Formula & Case & Method & Remark & Smallest-magnitude principal value of the ¹³C hyperfine tensor [MHz] & A(¹³C) principal value (second largest in magnitude) [MHz] & ¹³C hyperfine principal value A$_{zz}$ (largest in magnitude) [MHz] & Core-polarization correction to the ¹³C Fermi-contact hyperfine coupling [MHz] \\
\hline
4H-SiC & pair made of the silicon vacancy and silicon-site vanadium, 4H polytype, charge -2, spin 1/2, on the hexagonal site of Si and the quasi-cubic site of Si, about C1 symmetry, nucleus: C with 3 Si at 1.82 to 1.83 Å, with the most spin & HSE06 & the ground state is unsure & 65.6 & 65.9 & 229 & -62.3 \\